LDA gives TiO2 (anatase, 16 f.u. cell, 1 Zr in place of Ti) (vanishing stress tensor) (remark: the same calculation in r2SCAN+rVV10 missed its lab check; these methods wrongly put other TiO2 phases below rutile) an energy relative to rutile of -34.6 meV per formula unit.
PBEsol predicts that Ti-site-substituted TiO2 of α-PbO2 type containing 1 Hf per 8-formula-unit cell (vanishing stress tensor) (remark: the same calculation in r2SCAN+rVV10 missed its lab check; these methods wrongly put other TiO2 phases below rutile; the α-PbO2-type cell's phonons weren't tested) has an energy relative to rutile of -34.8 meV per formula unit.
r²SCAN+rVV10 predicts that brookite TiO2 with 2 Al for Ti and 1 O vacancy in 16 formula units (lowest arrangement found, stress-free) (remark: this method missed its lab check; these methods wrongly put other TiO2 phases below rutile; the brookite cell's phonons weren't tested) has an energy relative to rutile of 6.5 meV per formula unit.
LDA gives α-PbO2-type TiO2 with 2 B for Ti and 1 O vacancy in 12 formula units (lowest arrangement found, stress-free) (remark: the same calculation in r2SCAN+rVV10 missed its lab check; the rutile cell is partly reconstructed; the rutile cell can't hold a distortion that may lower it; these methods wrongly put other TiO2 phases below rutile; the α-PbO2-type cell's phonons weren't tested) an energy relative to rutile of 14.7 meV per formula unit.